DFT results

| crystal | symmetry | system | functional | remark | work function [eV] |
|---|---|---|---|---|---|
| CuZn | R-3m | (10-10) slab, 3.8 Å film | PBEsol | - | 4.35 |
| tungsten dioxide (WO2) | - | phosphorus-for-oxygen substitution in a sheet, 12.5% P | r2SCAN | doubtful | 6.89 |
| Au3In2Sb | C2/m | (010) slab, 10.5 Å film | PBEsol | - | 4.27 |
| Al2Cu | C2/m | (100) slab, 13.4 Å film | r2SCAN | - | 4.30 |
| HfIr3 | - | (111)-oriented film, about 9 Å thick, with V for the outermost Hf | LDA | - | 5.41 |
| BVCGe | R3m | two-dimensional structure, 4 layers | PBE+D3(BJ) | doubtful | 6.16 |
| HfZr | - | (11-20) film, about 8 Å thick, with Ga for the outermost Hf | LDA | - | 3.78 |
| Fe2Ni | C2/m | (100) slab, 12.3 Å film | r2SCAN | - | 4.93 |
| ScTeCl | - | Si substituting for Sc in a sheet, under +1% of biaxial strain in its plane, 25% Si | PBEsol | doubtful | 4.79 |
| B20 RuGe | P2_13 | (001) slab, 7.2 Å film | PBE | - | 4.61 |
| ordered NbAs0.5P0.5 | Imm2 | (010) slab, 8.5 Å film | PBEsol | - | 4.63 |
| TlGaSeTe | R3m | sheet, 1 layer | PBE+D3(BJ) | - | 4.53 |